First-principles data

Q: What does r2SCAN meta-GGA give for an O atom (bonded to 3 In; to 4 In without the defect; 2.94 Å from the defect) at an O vacancy with one H 3.4 Å away (charge -1; as H on metal; the missing O was bonded to 3 In and 1 Zn; the metals nearest to the vacant site are In at 1.7 Å, In at 2.0 Å, In at 2.4 Å, In at 2.5 Å and Zn at 3.7 Å) in amorphous In-Zn-O with In:Zn = 5:1 (remark: not checked against measurements; a learned potential made the glass; the structure isn't a minimum in HSE06; it may ionize in a larger cell; metals trap two of the electrons, and in HSE06 such forms are almost never as stable as charge +1; without the cell's charged background, about 0.2 eV higher per unit of positive charge; with the core hole its sign may differ)?
A: The initial-state chemical shift of the O 1s binding energy from its mean in the defect-free film is -0.51 eV and the change in the atom's initial-state O 1s binding energy on introducing the defect is -0.36 eV.

Task: estimate the DD-r2SCAN result for a La<sub>Zr</sub> center in ordered Hf<sub>0.5</sub>Zr<sub>0.5</sub>O<sub>2</sub> (Pc, no. 7) (net magnetization 3 μB (q = +2), 2 μB (q = +1)) (remark: the same atoms are lower as another defect; the spin is unsure; such values missed their lab check).
Answer: vertical emission energy for radiative capture of an electron by the defect in charge state +2 4.06 eV